DFT results

orthorhombic ordered ZnAl₀.₅Ga₁.₅Se₂S₂ (P222) was studied in PBEsol, where its mean Al–neighbor distance (4 nearest neighbors) equals 2.289 Å.

monoclinic ordered Rb₂AlIn₀.₅Ga₁.₅ (Cm) was studied in HSE06, where its mean Al–neighbor distance (4 nearest neighbors) equals 2.667 Å and its mean Ga–neighbor distance (4 nearest neighbors) equals 2.770 Å.

Within r²SCAN+D3(BJ), monoclinic Al₅GaS₆ (Cm) is found to have a mean Al–neighbor distance (4 nearest neighbors) of 2.364 Å.

Within r2SCAN, monoclinic ordered Ga₀.₄Al₀.₁In₀.₅P₀.₄Sb₀.₆ (Cm) is found to have a mean Al–neighbor distance (4 nearest neighbors) of 2.642 Å and a mean In–neighbor distance (4 nearest neighbors) of 2.685 Å.

Within r2SCAN, monoclinic ordered Sc₀.₂₅Ga₀.₂₅Al₀.₅N (Pm) is found to have a mean Al–neighbor distance (4 nearest neighbors) of 1.902 Å.

Within HSE06, Ca2La2AlGaS8 (Pm) is found to have a mean Al–neighbor distance (4 nearest neighbors) of 2.227 Å and a mean Ga–neighbor distance (4 nearest neighbors) of 2.255 Å.

Within HSE06, orthorhombic ordered Al₀.₅In₀.₂₅Ga₀.₂₅P₀.₇₅Sb₀.₂₅ (Amm2) is found to have a mean Al–neighbor distance (4 nearest neighbors) of 2.453 Å.

Within HSE06, monoclinic ordered In₀.₂Al₀.₆Ga₀.₂P₀.₆As₀.₄ (Cm) is found to have a mean Al–neighbor distance (4 nearest neighbors) of 2.421 Å and a mean Ga–neighbor distance (4 nearest neighbors) of 2.404 Å.